Calculated properties

We ran r2SCAN on hafnium rhodium silicide (HfRh5Si) [P4/mmm] and found that its Rh–Si nearest-neighbor distance is 2.41 Å, its Rh–Rh nearest-neighbor distance is 2.73 Å and its Hf–Rh nearest-neighbor distance is 2.77 Å.
We ran r²SCAN+U+rVV10 on Cs3Cr2SnCl9 [C2] and found that its Cr–Cl nearest-neighbor distance is 2.38 Å, its Sn–Cl nearest-neighbor distance is 2.61 Å and its Cs–Cl nearest-neighbor distance is 3.60 Å.
When V4MoCr5 [P4/mmm] is calculated with r2SCAN, the V–Cr nearest-neighbor distance is 2.55 Å and the Mo–Cr nearest-neighbor distance is 2.58 Å.
We ran r²SCAN+rVV10 on CaSnCl6 [C2/m] and found that its Sn–Cl nearest-neighbor distance is 2.45 Å and its Ca–Cl nearest-neighbor distance is 2.71 Å.
When La4B6O15 [C2/c] is calculated with r2SCAN, the B–O nearest-neighbor distance is 1.43 Å and the La–O nearest-neighbor distance is 2.37 Å.
When lanthanum nickel antimonide (La2Ni3Sb4) [P-4m2] is calculated with r2SCAN, the Ni–Sb nearest-neighbor distance is 2.47 Å and the La–Ni nearest-neighbor distance is 3.37 Å.
We ran r2SCAN on Sr8In2Al intermetallic [Immm] and found that its Sr–Al nearest-neighbor distance is 3.35 Å, its Sr–In nearest-neighbor distance is 3.60 Å and its Sr–Sr nearest-neighbor distance is 3.63 Å.
When C10H9ClN4S [P-1] is calculated with r²SCAN+rVV10, the H–N nearest-neighbor distance is 1.03 Å, the C–H nearest-neighbor distance is 1.08 Å, the C–N nearest-neighbor distance is 1.28 Å, the N–N nearest-neighbor distance is 1.37 Å, the C–C nearest-neighbor distance is 1.38 Å and the C–S nearest-neighbor distance is 1.68 Å.
We ran r2SCAN on potassium samarium erbium oxide (K3SmEr2O6) [C2/m] and found that its Er–O nearest-neighbor distance is 2.28 Å, its Sm–O nearest-neighbor distance is 2.36 Å and its K–O nearest-neighbor distance is 2.74 Å.
When molybdenum chromium arsenide (MoCrAs2) [Pmc2_1] is calculated with r2SCAN, the Cr–As nearest-neighbor distance is 2.45 Å and the Mo–As nearest-neighbor distance is 2.54 Å.
When lanthanum bismuth sulfide (La3BiS6) [Cmc2_1] is calculated with r²SCAN+rVV10, the Bi–S nearest-neighbor distance is 2.60 Å and the La–S nearest-neighbor distance is 2.83 Å.
When barium zinc hafnium selenide (Ba2ZnHfSe5) [Cmc2_1] is calculated with r²SCAN+rVV10, the Zn–Se nearest-neighbor distance is 2.37 Å, the Hf–Se nearest-neighbor distance is 2.59 Å and the Ba–Se nearest-neighbor distance is 3.16 Å.
We ran r²SCAN+U on Na2Fe(AsO4)(CO3) [P2_1/m] and found that its C–O nearest-neighbor distance is 1.25 Å, its As–O nearest-neighbor distance is 1.68 Å, its Fe–O nearest-neighbor distance is 1.99 Å and its Na–O nearest-neighbor distance is 2.25 Å.
When NH4N2SO2F5 [P2_1/m] is calculated with r²SCAN+rVV10, the N–H nearest-neighbor distance is 1.02 Å, the N–O nearest-neighbor distance is 1.24 Å, the N–N nearest-neighbor distance is 1.31 Å and the S–F nearest-neighbor distance is 1.59 Å.
When GaGeI [Cmcm] is calculated with r²SCAN+rVV10, the Ga–Ge nearest-neighbor distance is 2.44 Å and the Ga–I nearest-neighbor distance is 2.72 Å.
When Sr3Ca2Pt2 [C2/c] is calculated with r2SCAN, the Ca–Pt nearest-neighbor distance is 2.87 Å and the Sr–Pt nearest-neighbor distance is 3.12 Å.
When cesium chromium plutonium oxide (Cs2CrPu3O12) [R-3m] is calculated with r2SCAN, the Pu–O nearest-neighbor distance is 1.92 Å, the Cr–O nearest-neighbor distance is 1.94 Å and the Cs–O nearest-neighbor distance is 3.27 Å.
We ran r2SCAN on Hg4OF6 [P6_3mc] and found that its Hg–O nearest-neighbor distance is 2.11 Å and its Hg–F nearest-neighbor distance is 2.26 Å.
When Sr2Rh3PtBi4 intermetallic [P-4m2] is calculated with r²SCAN+rVV10, the Rh–Bi nearest-neighbor distance is 2.65 Å, the Pt–Bi nearest-neighbor distance is 2.74 Å and the Sr–Rh nearest-neighbor distance is 3.50 Å.
We ran r2SCAN on lanthanum gold oxide (LaAuO2) [Immm] and found that its Au–O nearest-neighbor distance is 2.01 Å and its La–O nearest-neighbor distance is 2.37 Å.
When Ca3Ir4In7 intermetallic [C2/m] is calculated with r2SCAN, the Ir–In nearest-neighbor distance is 2.66 Å and the Ca–Ir nearest-neighbor distance is 3.13 Å.
We ran r²SCAN+rVV10 on Ba4RhAuZn2 intermetallic [P-6m2] and found that its Au–Zn nearest-neighbor distance is 2.61 Å, its Rh–Zn nearest-neighbor distance is 2.61 Å, its Ba–Rh nearest-neighbor distance is 3.32 Å and its Ba–Zn nearest-neighbor distance is 3.32 Å.
When NbS3Br [C2/m] is calculated with r²SCAN+rVV10, the S–S nearest-neighbor distance is 2.05 Å, the Nb–S nearest-neighbor distance is 2.49 Å and the Nb–Br nearest-neighbor distance is 2.68 Å.
When cesium calcium bromide (CsCa2Br5) [Immm] is calculated with r²SCAN+rVV10, the Ca–Br nearest-neighbor distance is 2.87 Å and the Cs–Br nearest-neighbor distance is 3.72 Å.